{"compound": "thermal ALD of RhAl on Al/Rh-terminated RhAl(110) from RhCp(CO)2, then AlH(CH3)2", "system": "doses: 10 Pa for 2 s then 100 Pa for 10 s, with 5 s purges", "method": "a mean-field microkinetic model on RPBE//rev-vdW-DF2 (worse than guessing on published processes)", "remark": "this model missed its lab check; the model has no sink for the precursor's carbon, so any that stays limits growth; the cycles deposit an excess of the co-reactant's metal, with solid C favoured; the co-reactant alone keeps depositing its own metal", "net GPC (Al, 400 °C) [atoms/nm²]": 7.3, "net GPC (Rh, 400 °C) [atoms/nm²]": 0.020}
{"compound": "gaseous TMDSO⁺", "system": "doublet, cation of: 1,1,3,3-tetramethyldisiloxane", "method": "ωB97X-D3(BJ)", "smallest carbon-hydrogen bond distance [Å]": 1.097, "largest bond distance r(C–H) [Å]": 1.105, "smallest silicon-carbon bond distance [Å]": 1.829, "largest bond distance r(Si–C) [Å]": 2.186, "smallest silicon-hydrogen bond distance [Å]": 1.479, "largest bond distance r(Si–H) [Å]": 1.489}
{"compound": "underdense amorphous InGaZnO4 of density 5.53 g/cm³", "system": "O atom (bonded to 2 In and 1 Zn; 3.09 Å from the defect) at an O vacancy (charge 0; the missing O was bonded to 3 In and 1 Zn; nearest metals In at 1.7 Å, Zn at 2.0 Å, In at 2.5 Å, In at 2.9 Å and In at 2.9 Å)", "method": "DFT (r2SCAN)", "remark": "not checked against measurements; a learned potential made the glass; with the core hole its sign may differ", "initial-state ΔBE(O 1s) vs. the O mean in the defect-free film [eV]": 0.11, "O 1s binding energy shift in the initial-state approximation, relative to the same atom without the defect [eV]": 0.30}
{"compound": "gas-phase reaction SiCl4 + NH3 → SiCl3(NH2) + HCl", "method": "ωB97M(2)//PBE0-D3(BJ)", "remark": "not checked against measurements; the barrier from the reactants' complex may be much higher", "enthalpy of activation at 298 K (one step, relative to separated reactants) [kJ/mol]": 75.6}